{"compound": "gaseous TeHBr", "system": "name: bromohydridotellurium", "method": "ωB97M-V//ωB97X-D3(BJ)", "Te 5p weight in the excess-electron MO of the relaxed anion [%]": 63, "Br 4p weight in the excess-electron MO of the relaxed anion [%]": 33, "r_rms (added-electron orbital, anion at its optimized geometry) [Å]": 2.3}
{"compound": "TiO2 in the rutile structure with Sn occupying 1 of the Ti sites in 8 formula units", "system": "commensurately strained (101) thin film on MoO2, film space group P1", "method": "r2SCAN+rVV10", "remark": "not checked against measurements; for one orientation of the dopants", "average Ti bond length [Å]": 1.952, "smallest nearest-neighbor distance around Ti [Å]": 1.854, "ECoN(Ti)": 5.4, "largest Ti displacement magnitude u_max from ideal positions [Å]": 0.22, "average Sn bond length [Å]": 2.067, "smallest nearest-neighbor distance around Sn [Å]": 2.036}
{"compound": "Ru(CO)2(acac) adsorbed on the (10-15) facet of Ru", "system": "acac: acetylacetonate", "method": "RPBE//rev-vdW-DF2", "remark": "the same calculation in rev-vdW-DF2 missed its lab check; some starts fell apart, so it may be short-lived", "E_f (vs. Ru(s), CH4(g), H2O(g), H2(g)) [eV]": 8.46}
{"compound": "CuAl", "space_group": "C2/m", "system": "interstitial Cu, in an open site, not as a dumbbell, lowest such form found, cell with β = 125°", "method": "r2SCAN + dilute-defect thermodynamics with r2SCAN vibrations", "remark": "not checked against measurements", "lg c_d at thermal equilibrium, 400 °C, stoichiometric material, c_d per lattice site": -3.8, "base-10 logarithm of the equilibrium number of defects per lattice site at 400 °C in off-stoichiometric material with 0.2 at.% excess aluminum": -4.3, "base-10 logarithm of the equilibrium number of defects per lattice site at 400 °C in off-stoichiometric material with 0.2 at.% excess copper": -3.2}
{"compound": "amorphous InGaZnO4 (cooled at 270 K/ps)", "system": "O atom (bonded to 3 In and 1 Ga at 1.86 to 2.45 Å), defect-free, quenched sample 1", "method": "LAK on r2SCAN geometries", "remark": "such values missed their lab check; a learned potential made the glass", "electric quadrupole coupling constant C_Q of the O-17 nucleus [MHz]": 2.91}
{"compound": "polar dissociation of an isolated IrCl2Br2 molecule to IrClBr2⁺ and Cl⁻ by electron impact", "method": "r2SCAN-D4//ωB97X-D3(BJ)", "remark": "not checked against measurements; a ground state's spin is unsure", "thermochemical threshold at 0 K [eV]": 7.82}
{"compound": "the reaction cyclo[CCHCHCHCHCH]* → cyclo[CCHCHCCHCH]* + H* on W(110)", "method": "r2SCAN+rVV10//rev-vdW-DF2", "remark": "the same calculation in rev-vdW-DF2 missed its lab check", "energy barrier for the surface reaction from the adsorbed initial state [eV]": 0.86}
{"compound": "pristine molybdenum (110) substrate", "system": "C atom (bonded to H, 2 C and Co; one of 5 alike) of intact adsorbed CoCp2, adsorbed at a surface density of 0.89 × 10¹⁴ per cm²", "method": "PBEsol ΔSCF on r2SCAN+rVV10 geometries", "remark": "not checked against measurements; partly dissociated, with a bond stretched by over 18%", "shift in C 1s core ionisation energy (binding energy plus adsorbate-free surface work function) relative to carbon attached to 4 H in CH4 gas [eV]": -1.65}
{"compound": "diamond cubic silicon", "system": "(Sb_Si + C_i) complex, charge 0, spin 1/2, about Cs symmetry, nucleus: Si with 1 C at 1.77 Å and 2 Si at 2.29 Å, with the most spin", "method": "HSE", "remark": "the isotropic part lacks core polarization", "²⁹Si a_iso [MHz]": -124, "²⁹Si anisotropic HFCC A_aniso (A∥ = A_iso + 2A_aniso) [MHz]": -41.9}
{"compound": "a-In-Zn-O (cation ratio In:Zn = 1:2)", "system": "O atom (bonded to 3 In and 1 Zn; 3.31 Å from the defect) at interstitial H (charge -1; as H on metal; nearest metals Zn at 1.7 Å, Zn at 1.7 Å, Zn at 1.8 Å, Zn at 2.8 Å and In at 3.2 Å)", "method": "r²SCAN", "remark": "such values missed their lab check; a learned potential made the glass; it may ionize in a larger cell; usually not the lowest form at this charge", "electric quadrupole coupling constant C_Q of the O-17 nucleus [MHz]": 2.24, "asymmetry parameter η of the electric field gradient tensor": 0.86}
{"compound": "L12 Al3Sc Σ5 (210)[001] symmetric tilt boundary with Co replacing Al", "system": "segregant areal density 0.89 nm^-2", "method": "RPBE", "remark": "not checked against measurements", "ΔE_seg, most stable site, referenced to the like site in bulk Al3Sc (negative for binding) [eV]": -0.95}
{"compound": "an O vacancy in amorphous In-Ga-Zn oxide (In:Ga:Zn = 4:2:3)", "system": "168-atom sample no. 3, Fermi level at the conduction band minimum, against ½O2", "method": "HISS", "remark": "a learned potential made the glass; not checked against measurements; corrected for the glass's own relaxation", "defect formation energy at the lowest-energy site, q = +2 [eV]": 2.59}
{"compound": "bare monoclinic HfO2(001)", "system": "ordered monolayer of the alcohol C8H18O (R-OH → RO* + H*, R = octyl, H* on a surface anion)", "method": "BEEF-vdW on rev-vdW-DF2 geometries", "remark": "this kind of calculation missed its lab check", "grafting density σ with the lower energy per molecule (tested at 2.53 and 3.79) [molecules/nm²]": 2.53}
{"compound": "polar orthorhombic (Pca21) Hf0.5Zr0.5O2 with Sr on 3.12% of the cation sites and compensating vacancies on 1.56% of the O sites", "system": "(001) film at 0% biaxial strain, one quasi-random Zr16Hf15SrO63 cell, single domain, axis 1 the long one and 3 along the polarization as counted from fluorite", "method": "r2SCAN+rVV10", "remark": "not checked against measurements", "piezoelectric charge constant d33,f of a clamped film, perpendicular to the film plane [pm/V]": -4.02}
{"compound": "H on O's site in a stack of monoclinic HfO2(010) between TiN(001) electrodes with 7.5 more O per nm²", "system": "site coordinated to 1 Hf and 1 Ti, 2.0 Å from the electrode's surface plane at interface 1, 9.4×10¹³ cm⁻²", "method": "r²SCAN", "remark": "one site in one model; the defect moves or rebonds away from this site; includes a wider rearrangement of the stack; another form of the defect shifts it differently; only its sign was checked against measurements", "change in electron barrier height, ΔΦ_B,n (positive = higher EWF) [eV]": -0.07}
{"compound": "In2O3 (cubic, Ia-3) with a substitutional Tl content of 9.5×10²⁰/cm³ (3.12% of In lattice sites)", "system": "neutral dopants periodically arranged on sites of symmetry 2 with 6-fold oxygen coordination, undoped lattice constants from r2SCAN, SOC omitted", "method": "HSE06 on r2SCAN geometries", "remark": "not checked against measurements; another form is close in energy, and other methods may prefer it", "energy shift upon doping of the lowest component of the split valence band maximum [eV]": -0.004, "spectral weight of the lowest VBM-derived level [%]": 73, "energy shift upon doping of the second-lowest component of the split valence band maximum [eV]": 0.072, "spectral weight of the second-lowest sublevel of the split valence band edge [%]": 22}
{"compound": "Si2Cl6* → 2 SiCl3* on the Si-terminated PtSi(011) surface (b < a < c)", "method": "r2SCAN+rVV10//rev-vdW-DF2", "remark": "the same calculation in rev-vdW-DF2 missed its lab check; DFT didn't follow the whole path", "energy barrier for the surface reaction from the adsorbed initial state [eV]": 0.43, "transition-state energy relative to the gas-phase reactant [eV]": -0.14}
{"compound": "amorphous In-Ga-Zn-O (In:Ga:Zn = 3:1:2)", "system": "Zn atom (bonded to 4 O; 3.16 Å from the defect) at interstitial H (charge +1; as a hydroxyl; nearest metals Zn at 2.4 Å, In at 2.5 Å, Ga at 2.6 Å, Ga at 2.9 Å and In at 2.9 Å)", "method": "r²SCAN", "remark": "not checked against measurements; a learned potential made the glass; includes a lasting rearrangement of the glass; without the cell's charged background, about 0.2 eV higher per unit of positive charge; with the core hole its sign may differ", "initial-state Zn 1s core-level binding energy shift relative to the Zn average in the defect-free film [eV]": -0.06, "defect-induced initial-state shift in the Zn 1s binding energy of the same atom [eV]": 0.06}
{"compound": "polar orthorhombic (Pca21) ZrO2 with Gd on 3.12% of the cation sites and Nb on 3.12% of the cation sites", "system": "0 GPa, one Zr30GdNbO64 quasirandom supercell, spatially uniform +P to −P switching, cross-plane oxygen motion through Pbcm", "method": "r2SCAN+rVV10", "remark": "this method missed its lab check; real films switch at far lower fields", "intrinsic coercive field for forward switching, from the steepest slope of the energy path [MV/cm]": 13.6, "ideal coercive field from the steepest point of the switching energy profile, backward [MV/cm]": 13.7}
{"compound": "clean Si(001)-2×1, with one As atom just under the site", "system": "reaction Si2H6(g) → Si2H5* + H* (dissociative adsorption) at the two atoms of one dimer (bare Si and bare Si), 2.36 nm² cell", "method": "transition-state theory on rev-vdW-DF2//r2SCAN+rVV10", "remark": "r2SCAN+rVV10 missed its lab check on barriers; a lower path may exist", "log k (base 10, s⁻¹) referenced to the adsorbed state, T = 800 °C": 10.1, "log k (base 10, s⁻¹) referenced to the adsorbed state, T = 1000 °C": 10.4}
{"compound": "isolated Na⁰–Cr⁰ atom pair", "system": "lowest electronic state found, relative to the separated-atom limit", "method": "scalar-relativistic MP2", "remark": "not checked against measurements", "interaction potential at an internuclear distance of 0.45 Å [eV]": 769.3, "interaction potential at an internuclear distance of 0.5 Å [eV]": 555.9, "interaction potential at an internuclear distance of 0.6 Å [eV]": 313.0, "interaction potential at an internuclear distance of 0.7 Å [eV]": 194.3, "interaction potential at an internuclear distance of 0.8 Å [eV]": 129.4, "interaction potential at an internuclear distance of 0.9 Å [eV]": 87.23}
{"compound": "single Bi atom on free-standing graphene with a six-atom hole (one ring)", "system": "where the atom settles on the sheet", "method": "r2SCAN+rVV10", "remark": "this method missed its lab check", "normal distance to the central plane of the 2D layer [Å]": 0.64}
{"compound": "monoclinic Hf0.5Zr0.5O2, space group P21/c, doped with zinc (3.12% of cation sites) and containing 1.56% compensating oxygen vacancies", "system": "polar-phase (111) in-plane lattice, ε_∥ = 0%, this phase in its lowest-energy epitaxial orientation, single quasirandom Zr16Hf15ZnO63 supercell", "method": "HSE06 on r2SCAN+rVV10 geometries", "remark": "not checked against measurements; the monoclinic phase is strongly distorted", "theoretical band gap (counting any defect levels) [eV]": 5.43}
{"compound": "H3PO4-assisted Si(NH2)3-N(SiH3)2 + H2O reaction (aqueous Si–N cleavage, silicon nitride cluster model)", "system": "extra explicit waters: 3, etchant: 1 M, mechanism: associative", "method": "ωB97M-V/SMD//B3LYP-D4", "remark": "this method missed its lab check; probably overstates the barrier, as another protonated group would leave first; ωB97M-V's Si-N barriers are far below those from measured etch rates", "activation free energy at 25 °C (largest rise from the reactants or any earlier minimum, on or off the pathway) [kJ/mol]": 95.6, "log10(k_Eyring/s⁻¹) per bond at 25 °C with 1 mol/L etchant": -4.0}
{"compound": "interstitial N at the coincidence interface of C54 TiSi2(001) with Ta-terminated WC-type TaN(0001)", "system": "1.38 nm² per solute atom, 7:19 coincidence of surface unit cells, 4.2° in-plane rotation, strain in TaN of -1.2% and -1.8%, a-axis shortest and c-axis longest", "method": "GGA-PBEsol", "remark": "the same calculation in r2SCAN missed its lab check; an idealized interface, with no sites tried inside the TaN; the conductor would break within itself first", "Rice-Wang change in work of separation per solute atom, solute on the TiSi2 fracture surface (negative if embrittling) [eV]": 0.01}
{"compound": "product complex of the gas-phase abstraction Ni(acac)2 + OH → Ni(CH3C(O)CHC(CH2)O)(acac) + H2O", "system": "quartet; acac: acetylacetonate", "method": "ωB97X-D3(BJ)", "remark": "a ground state's spin is unsure", "entropy relative to the separated reactants at 298 K and 1 bar [J/(mol K)]": -142.0}
{"compound": "RhAl", "space_group": "Pm-3m", "system": "Cl on Rh's site", "method": "GGA-PBEsol", "remark": "not checked against measurements", "relative formation energy of Cl (most stable site = 0) under extreme Rh-rich conditions, at which a native defect forms at no energy cost [eV]": 1.98, "relative formation energy of Cl (most stable site = 0) under extreme Al-rich conditions, at which a native defect forms at no energy cost [eV]": 0.00, "formation energy relative to the most stable Cl site, at the midpoint of the chemical potential range [eV]": 0.14}
{"compound": "orthorhombic nickel monosilicide", "space_group": "Pnma", "system": "0.2 atomic percent excess silicon", "method": "RPBE + transition-state theory with r2SCAN vibrations", "remark": "the same calculation in r2SCAN missed its lab check on diffusion in compounds; a lower path may exist", "local Arrhenius slope −k_B ∂ln D/∂(1/T) at 300 °C for net-transport, non-tracer D of whole formula units along c [eV]": 2.49, "log10 D_c of whole formula units (D_c in cm²/s, net transport along c, not tracer) at 100 °C": -34.5, "log10 D_c of whole formula units (D_c in cm²/s, net transport along c, not tracer) at 300 °C": -22.9, "log10 D_c of whole formula units (D_c in cm²/s, net transport along c, not tracer) at 400 °C": -19.6}
{"compound": "gaseous RhOCl(CO)2", "method": "r2SCAN-D4//ωB97X-D3(BJ)", "remark": "the singlet is spin-contaminated, so the true gap may be twice this", "S–T gap (E_singlet − E_triplet) [kJ/mol]": 29.6}
{"compound": "anatase TiO2 supercell of 8 formula units with 4 In and 4 Sb substituting for Ti", "system": "most stable of the configurations tested, unstressed I-4m2 structure, axes as in ideal anatase with a ≤ b", "method": "r2SCAN+rVV10", "remark": "not checked against measurements", "cell length a [Å]": 3.950, "b-axis lattice constant [Å]": 3.950, "length of lattice vector c [Å]": 10.549, "unit-cell volume per formula unit (V/Z) [Å^3]": 41.15}
{"compound": "MoO2Cl2 on fluorinated monoclinic ZrO2(-111) with 18.0 F/nm²", "system": "intact molecule, surface coverage 0.75 nm^-2", "method": "r2SCAN+rVV10", "remark": "the surface is metastable, as it has a lower form; a bond of the surface opens", "surface distortion energy [eV]": 0.69, "E_def(adsorbate) [eV]": 0.40, "adsorbate-surface interaction energy relative to the deformed fragments [eV]": -2.14, "ΔE_c,nl on adsorption (nonlocal dispersion term) [eV]": -0.41, "adsorption-induced change in zero-point energy [eV]": 0.04, "top harmonic vibrational wavenumber of the adsorbate [cm-1]": 1045}
{"compound": "tungsten disilicide", "system": "[1-10]-oriented step edge on the (110) face, C11b structure, unreconstructed, one layer high, from the vicinal (3 3 -2) surface with terraces 11.7 Å wide, lowest-energy edge termination in PBEsol at midway chemical potentials, whose least coordinated atom is Si with 5 neighbours, with 1 more Si atom per period than the crystal and its terraces would have, for the W atom with 9 neighbours within 3.13 Å", "method": "GGA-PBEsol", "displacement u_⊥ from the bulk lattice site (normal to the vicinal plane, positive outwards) [Å]": -0.05, "average bond length change relative to bulk [%]": -1.0, "centre of the occupied d band (ε_d − E_F) [eV]": -2.61}